formula, space group, method, average electron effective mass [m₀]
MgCd2SnS4, #156, PBEsol, 0.75